r2SCAN run on Ni2PdSb6 (P-31m) finished: unscreened free-electron (Drude) plasma energy = 3.67 eV, lowest bare plasma energy over all polarisations = 3.30 eV, position of the lowest plasmon resonance = 16.24 eV, localized surface plasmon resonance quality factor −ε1/ε2 at 633 nm = 0.09, solar absorptance of an opaque sample = 35 %, daylight transmittance of a 10 nm film = 11 %
r2SCAN run on LaAu3Al2 (Cmcm) finished: unscreened free-electron (Drude) plasma energy = 3.45 eV, lowest bare plasma energy over all polarisations = 3.08 eV, position of the lowest plasmon resonance = 11.16 eV, solar absorptance of an opaque sample = 43 %, daylight transmittance of a 10 nm film = 24 %, bandwidth of hyperbolic dispersion = 0.00 eV
r2SCAN run on Co1 Ga1 Ir1 Zn1 (F-43m, no. 216) finished: unscreened free-electron (Drude) plasma energy = 5.14 eV, position of the lowest plasmon resonance = 19.70 eV, localized surface plasmon resonance quality factor −ε1/ε2 at 633 nm = 0.50, solar absorptance of an opaque sample = 38 %, daylight transmittance of a 10 nm film = 26 %, average interband ε₂ between 800 and 2500 nm = 34
r2SCAN run on Bi1 Hf1 Zr1 (Pnma, no. 62) finished: unscreened free-electron (Drude) plasma energy = 2.78 eV, lowest bare plasma energy over all polarisations = 2.34 eV, position of the lowest plasmon resonance = 17.07 eV, solar absorptance of an opaque sample = 47 %, daylight transmittance of a 10 nm film = 24 %, bandwidth of hyperbolic dispersion = 0.00 eV
r2SCAN run on Al8 Zn1 (I4/mmm, no. 139) finished: unscreened free-electron (Drude) plasma energy = 10.92 eV, lowest bare plasma energy over all polarisations = 10.78 eV, position of the lowest plasmon resonance = 15.93 eV, localized surface plasmon resonance quality factor −ε1/ε2 at 633 nm = 0.98, solar absorptance of an opaque sample = 11 %, daylight transmittance of a 10 nm film = 6 %
r2SCAN run on Au1 Ca1 Ga1 Sr1 (Amm2, no. 38) finished: unscreened free-electron (Drude) plasma energy = 4.09 eV, lowest bare plasma energy over all polarisations = 2.62 eV, position of the lowest plasmon resonance = 9.37 eV, localized surface plasmon resonance quality factor −ε1/ε2 at 633 nm = 0.75, solar absorptance of an opaque sample = 38 %, daylight transmittance of a 10 nm film = 47 %
r2SCAN run on La10Ge3P3 (P-62m) finished: unscreened free-electron (Drude) plasma energy = 1.65 eV, lowest bare plasma energy over all polarisations = 1.59 eV, position of the lowest plasmon resonance = 10.72 eV, solar absorptance of an opaque sample = 52 %, daylight transmittance of a 10 nm film = 33 %, bandwidth of hyperbolic dispersion = 0.00 eV
r2SCAN run on Au1 In6 La1 (P4/mmm, no. 123) finished: unscreened free-electron (Drude) plasma energy = 4.15 eV, lowest bare plasma energy over all polarisations = 3.17 eV, position of the lowest plasmon resonance = 11.18 eV, localized surface plasmon resonance quality factor −ε1/ε2 at 633 nm = 0.21, solar absorptance of an opaque sample = 33 %, daylight transmittance of a 10 nm film = 15 %
r²SCAN+U run on Ag1 Cu3 F12 Li4 (Im-3, no. 204) finished: unscreened free-electron (Drude) plasma energy = 0.99 eV, position of the lowest plasmon resonance = 0.69 eV, transparency bandwidth above the plasmon resonance = 0.67 eV, solar absorptance of an opaque sample = 92 %, daylight transmittance of a 10 nm film = 92 %, average interband ε₂ between 800 and 2500 nm = 0.40
r2SCAN run on Ga2 Rh3 Y1 (P6/mmm, no. 191) finished: unscreened free-electron (Drude) plasma energy = 4.98 eV, lowest bare plasma energy over all polarisations = 2.87 eV, position of the lowest plasmon resonance = 13.47 eV, localized surface plasmon resonance quality factor −ε1/ε2 at 633 nm = 0.23, solar absorptance of an opaque sample = 36 %, daylight transmittance of a 10 nm film = 26 %
r2SCAN run on Ag1 Rh2 Y3 (P4/mmm, no. 123) finished: unscreened free-electron (Drude) plasma energy = 5.01 eV, lowest bare plasma energy over all polarisations = 4.71 eV, position of the lowest plasmon resonance = 11.33 eV, localized surface plasmon resonance quality factor −ε1/ε2 at 633 nm = 0.57, solar absorptance of an opaque sample = 40 %, daylight transmittance of a 10 nm film = 47 %
r2SCAN run on Cu2 La3 Zn1 (P4/mmm, no. 123) finished: unscreened free-electron (Drude) plasma energy = 4.60 eV, lowest bare plasma energy over all polarisations = 4.21 eV, position of the lowest plasmon resonance = 11.58 eV, localized surface plasmon resonance quality factor −ε1/ε2 at 633 nm = 0.16, solar absorptance of an opaque sample = 39 %, daylight transmittance of a 10 nm film = 25 %
r2SCAN run on Al2 Hf1 Pd1 (P4/mmm, no. 123) finished: unscreened free-electron (Drude) plasma energy = 4.91 eV, lowest bare plasma energy over all polarisations = 4.78 eV, position of the lowest plasmon resonance = 17.62 eV, localized surface plasmon resonance quality factor −ε1/ε2 at 633 nm = 0.18, solar absorptance of an opaque sample = 42 %, daylight transmittance of a 10 nm film = 26 %
r2SCAN run on As4 Ca2 Sc1 Zr1 (P2/m, no. 10) finished: unscreened free-electron (Drude) plasma energy = 3.00 eV, lowest bare plasma energy over all polarisations = 2.31 eV, position of the lowest plasmon resonance = 16.35 eV, solar absorptance of an opaque sample = 60 %, daylight transmittance of a 10 nm film = 42 %, bandwidth of hyperbolic dispersion = 0.00 eV
r2SCAN run on Au3 Cu4 Zn1 (Immm, no. 71) finished: unscreened free-electron (Drude) plasma energy = 7.44 eV, lowest bare plasma energy over all polarisations = 7.29 eV, localized surface plasmon resonance quality factor −ε1/ε2 at 633 nm = 1.8, solar absorptance of an opaque sample = 21 %, daylight transmittance of a 10 nm film = 42 %, bandwidth of hyperbolic dispersion = 0.00 eV
r2SCAN run on Ag1 Hg1 Rb2 (P21/m, no. 11) finished: unscreened free-electron (Drude) plasma energy = 2.84 eV, lowest bare plasma energy over all polarisations = 1.95 eV, position of the lowest plasmon resonance = 4.22 eV, transparency bandwidth above the plasmon resonance = 0.20 eV, solar absorptance of an opaque sample = 57 %, daylight transmittance of a 10 nm film = 49 %
r2SCAN run on Y4AlN3 (P63/mmc) finished: unscreened free-electron (Drude) plasma energy = 3.44 eV, lowest bare plasma energy over all polarisations = 0.98 eV, position of the lowest plasmon resonance = 12.98 eV, solar absorptance of an opaque sample = 56 %, daylight transmittance of a 10 nm film = 56 %, bandwidth of hyperbolic dispersion = 0.42 eV
r2SCAN run on Fe3 Ta2 Y1 (P4/mmm, no. 123) finished: unscreened free-electron (Drude) plasma energy = 3.37 eV, lowest bare plasma energy over all polarisations = 2.74 eV, position of the lowest plasmon resonance = 16.94 eV, solar absorptance of an opaque sample = 43 %, daylight transmittance of a 10 nm film = 21 %, bandwidth of hyperbolic dispersion = 0.00 eV
r2SCAN run on Cu2 Ge1 Pd1 S4 (I-42m, no. 121) finished: unscreened free-electron (Drude) plasma energy = 2.24 eV, lowest bare plasma energy over all polarisations = 1.85 eV, position of the lowest plasmon resonance = 19.01 eV, solar absorptance of an opaque sample = 64 %, daylight transmittance of a 10 nm film = 65 %, bandwidth of hyperbolic dispersion = 0.00 eV
r²SCAN+rVV10 run on La2PdTe (Cmcm) finished: unscreened free-electron (Drude) plasma energy = 2.39 eV, lowest bare plasma energy over all polarisations = 1.55 eV, position of the lowest plasmon resonance = 11.72 eV, solar absorptance of an opaque sample = 54 %, daylight transmittance of a 10 nm film = 45 %, bandwidth of hyperbolic dispersion = 0.00 eV
r2SCAN run on Ag4 Au3 (C2/m, no. 12) finished: unscreened free-electron (Drude) plasma energy = 7.59 eV, lowest bare plasma energy over all polarisations = 7.07 eV, localized surface plasmon resonance quality factor −ε1/ε2 at 633 nm = 4.6, solar absorptance of an opaque sample = 17 %, daylight transmittance of a 10 nm film = 56 %, bandwidth of hyperbolic dispersion = 0.00 eV
r2SCAN run on Ag4AuZn8 (Pmm2) finished: unscreened free-electron (Drude) plasma energy = 6.57 eV, lowest bare plasma energy over all polarisations = 5.52 eV, position of the lowest plasmon resonance = 10.22 eV, localized surface plasmon resonance quality factor −ε1/ε2 at 633 nm = 0.70, solar absorptance of an opaque sample = 22 %, daylight transmittance of a 10 nm film = 16 %
r2SCAN run on Ba1 In2 Pd5 (Immm, no. 71) finished: unscreened free-electron (Drude) plasma energy = 4.00 eV, lowest bare plasma energy over all polarisations = 3.38 eV, localized surface plasmon resonance quality factor −ε1/ε2 at 633 nm = 0.19, solar absorptance of an opaque sample = 40 %, daylight transmittance of a 10 nm film = 24 %, bandwidth of hyperbolic dispersion = 0.00 eV
r2SCAN run on Al1 Mo4 Ti1 (C2/m, no. 12) finished: unscreened free-electron (Drude) plasma energy = 4.30 eV, lowest bare plasma energy over all polarisations = 3.41 eV, position of the lowest plasmon resonance = 22.43 eV, solar absorptance of an opaque sample = 40 %, daylight transmittance of a 10 nm film = 15 %, bandwidth of hyperbolic dispersion = 0.00 eV